Ag2Ta2(P2O7)3 in P63/m by r2SCAN+SOC => valence-band spin splitting Δ_v 0.00 meV, spin-splitting parameter α of the valence band 0.00 eV Å, conduction-electron spin splitting 0.00 meV, conduction-band spin-splitting coefficient α 0.00 eV Å
Ba2IrPdZn6 in Fm-3m by r2SCAN meta-GGA => frequency of the uppermost Zn NQR line 12.2 MHz
F8Ni2Pt in C2/m by r2SCAN+U => C44 28.4 GPa, C55 22.9 GPa, C66 23.5 GPa, C15 18.4 GPa, C25 -9.9 GPa, C35 -3.6 GPa
AgMgTe3Y in P2_1/m by r2SCAN+rVV10 => mean Bader charge on silver atoms 0.01 e, mean Bader charge on yttrium atoms 1.85 e, mean Bader charge on magnesium atoms 1.65 e, mean Bader charge on tellurium atoms -1.17 e
MnPd5Ge in P4/mmm by r2SCAN meta-GGA => computed energy gap 0.00 eV
CsSb2Tl4 in Cmmm by r2SCAN+rVV10 => mean Bader charge on cesium atoms 0.69 e, mean Bader charge on thallium atoms 0.09 e, mean Bader charge on antimony atoms -0.54 e
EuFO4S in Pnma by r2SCAN meta-GGA => hull distance 0.0 meV atom⁻¹, cohesive energy (E_coh) 4.95 eV per atom, crystal density 4.55 g/cm³
GdI4 in C2/m by HSE06 hybrid DFT => computed direct gap E_g^dir 2.34 eV, computed band gap including spin-orbit coupling 2.17 eV
Ru5Ta3 in Pbam by r2SCAN meta-GGA => avg. Im ε_inter for λ from 800 to 2500 nm 37
As4Ni3PdTi2Zr in Pm by r2SCAN meta-GGA => maximum ρλ over the transport axes 167 ×10⁻¹⁶ Ω m²
Ca3N8ScTa3 in R-3m by r2SCAN meta-GGA => ΔH_f -1.45 eV per atom
Al7S12Tl3 in P2_1 by HSE06 hybrid DFT => computed energy gap 3.50 eV
Ac2BaO5Zn in I4/mcm by r2SCAN meta-GGA => mean atoms-in-molecules (AIM) basin volume for Ba 24.1 Å^3, mean atoms-in-molecules (AIM) basin volume for Zn 10.8 Å^3, mean atoms-in-molecules (AIM) basin volume for Ac 20.3 Å^3, mean atoms-in-molecules (AIM) basin volume for O 14.6 Å^3
BiBr4I in C2/c by r2SCAN+rVV10 => m*_e (∥ layers) 0.95 m_0, m*_DOS (electrons) 3.0 m_0, effective density of states in the conduction band at 300 K 1.3e+20 cm⁻³, energy difference between the first and second conduction bands 0.00 eV, m_h 1.7 m_0, effective hole mass in the layer plane 2.2 m_0
C8H4BrN2OTl in P21/c by r2SCAN+rVV10 shifted to the HSE06 gap => direct-transition absorption onset at α = 1 × 10⁴ cm⁻¹ 3.12 eV, computed absorption edge offset above E_g 0.10 eV, direct-transition absorption onset at α = 10 × 10⁴ cm⁻¹ 3.32 eV, direct-transition absorption coefficient α(589 nm) 0.00 per μm, limiting efficiency of a 0.5-micrometre-thick solar cell based on the direct absorption spectrum 3.1 %
Cs2F6Te in P6_3mc by r2SCAN shifted to the HSE06 gap => refractive index n (λ → ∞) 1.56, high-frequency dielectric constant 2.44, optical constant n at 589 nm 1.58, double refraction at long wavelengths 0.054, birefringence (λ = 589 nm) 0.059, Abbe number V_d 45